First-principles data

| crystal | space group | theory | remark | ΔE_mix vs. Fm-3m MgO and Fm-3m MgSe [meV atom⁻¹] |
|---|---|---|---|---|
| Mg4OSe3 | Pm-3m | DFT (PBEsol) | doubtful: the cell and its end members may not have kept one structure | 344.6 |